Task: estimate the hybrid DFT (HSE06) result for PtGe4 (P3121, #152).
Answer: density of states within about 0.4 eV of the Fermi level 0.190 states/eV per atom

Task: estimate the HSE06+BSE result for Ca2Nb2O7 (C2/m) (-2% biaxial strain in the (001) plane).
Answer: binding energy of the lowest direct exciton 1.529 eV, energy of the lowest bright exciton 4.347 eV and refractive index at 589 nm with excitons 1.980
As measured, unstrained Ca2Nb2O7 (P21) has a refractive index of 2.16 (single crystal, middle principal value).

Task: estimate the v2-sregTM result for B20 MnSi (P213, #198).
Answer: density of states within about 0.2 eV of the Fermi level 0.452 states/eV per atom, spin polarisation near the Fermi level -81.28 % and largest spin moment on one atom 1.063 μB
When it is measured, the ordered moment is 0.4 μB (B20, for Mn, approximate, helical ordered state).

Q: What does DFT (r2SCAN) give for Ag2AuSb4 (C2/m)?
A: The volume is 25.0 Å³/atom.

Q: What does DFT (r2SCAN) give for Mg3WAu12 (P4/mmm) (on the lattice of Mg3WPt12)?
A: The density of states within about 0.4 eV of the Fermi level is 0.541 states/eV per atom.

Q: What does WC give for W2PbSrS8 (I-4, #82)?
A: The calculated smallest direct gap is 1.195 eV.

Task: estimate the DFT (PBEsol) result for Mg5ZnSe3Te3 (P3m1) (+1.5% biaxial strain in the (11-20) plane).
Answer: hole mass (harmonic mean over directions) 0.387 m_e, energy relative to the unstrained cell 2.558 meV/atom and mean in-plane stress, positive in tension 0.983 GPa

Task: estimate the PBEsol0 result for CaRbSbBr6 (P-31c, #163).
Answer: calculated band gap 4.68 eV